Calculations on rhombohedral In₂Ga₂BAs₅ (112̄0) (space group R3m) (slab thickness = 6.0 Å) with r2SCAN+D3(BJ) yield an EA of 4.39 eV.
Calculations on orthorhombic TiSbTe (100) (space group Immm) (slab thickness = 11.1 Å) with HISS yield a density of states within about 0.2 eV of the Fermi energy of 0.337 states/eV per atom.
With PET-OMat-S (machine-learned potential), we obtain for hexagonal Ti₄CuGaN₂ (space group P6̄m2) a VRH shear modulus G of 81.75 GPa, a Young's modulus E in the Hill approximation of 206.8 GPa, a C11 of 270.1 GPa, a C12 of 82.48 GPa, a C13 of 91.73 GPa and a C33 of 247.0 GPa.
With HISS, we obtain for monoclinic YHOSe (100) (space group P2₁/m) (slab thickness = 10.3 Å) a valence band maximum below the vacuum level of 6.07 eV.